{"compound": "barium triselenide", "space_group": "P4̄2₁m, No. 113", "method": "r2SCAN+rVV10", "electron effective mass mn* (density of states) [m_0]": 0.85, "effective density of states for electrons at T = 300 K [cm^-3]": 2e+19, "energy offset of the second conduction band from the first [eV]": 0.11, "valence-band hole effective mass [m_0]": 2.0, "hole density-of-states effective mass [m_0]": 3.2, "effective density of states in the valence band at 300 K [cm^-3]": 1.5e+20}
{"compound": "YInTeSe", "space_group": "R3m, No. 160", "method": "r2SCAN+rVV10", "electron effective mass mn* (density of states) [m_0]": 1.9, "effective density of states for electrons at T = 300 K [cm^-3]": 6.6e+19, "energy offset of the second conduction band from the first [eV]": 0.59, "valence-band hole effective mass [m_0]": 0.24, "hole density-of-states effective mass [m_0]": 0.25, "effective density of states in the valence band at 300 K [cm^-3]": 3.2e+18}
{"compound": "Cs₂SnAs₂O₆", "space_group": "P3̄m1, No. 164", "method": "r²SCAN", "electron effective mass mn* (density of states) [m_0]": 0.96, "effective density of states for electrons at T = 300 K [cm^-3]": 2.4e+19, "energy offset of the second conduction band from the first [eV]": 1.80, "valence-band hole effective mass [m_0]": 2.7, "hole density-of-states effective mass [m_0]": 6.9, "effective density of states in the valence band at 300 K [cm^-3]": 4.5e+20}
{"compound": "CaGaNbO5", "space_group": "C2/c", "method": "r²SCAN", "electron effective mass mn* (density of states) [m_0]": 1.0, "effective density of states for electrons at T = 300 K [cm^-3]": 2.7e+19, "energy offset of the second conduction band from the first [eV]": 0.20, "valence-band hole effective mass [m_0]": 3.1, "hole density-of-states effective mass [m_0]": 5.1, "effective density of states in the valence band at 300 K [cm^-3]": 2.9e+20}